With DFT (r2SCAN), we obtain for Mg on Zr's site in HfZrO4 (space group Cmmm) (remark: this charge state isn't settled) a Bader charge on Mg for defect charge state q = +1 of 1.77 e and a Bader charge on Mg for defect charge state q = -2 of 1.77 e.
With DFT (r2SCAN), we obtain for a Mg_i center in zirconia (space group Pca2_1, orthorhombic) (remark: this charge state isn't settled) a Bader charge on Mg for defect charge state q = -2 of 1.72 e.
With DFT (r2SCAN), we obtain for a Mg_i center in hexagonal lanthanum oxide (space group P-3m1, trigonal) (remark: this charge state isn't settled) a Bader charge on Mg for defect charge state q = +2 of 1.72 e and a Bader charge on Mg for defect charge state q = 0 of 1.08 e.
Calculations on a top Mg atom (originally bonded to 5 F) carrying 1 NH3 on MgF2(110) (1.58 nm² cell) with r²SCAN+rVV10 yield a Bader charge on Mg of 1.79 e, a total Bader charge on the ligands of 0.04 e, an outward displacement Δz of the magnesium atom of 0.15 Å, a minimum bond length of the Mg atom to the surface of 2.00 Å and a number of surface atoms still bonded to the Mg atom of 5.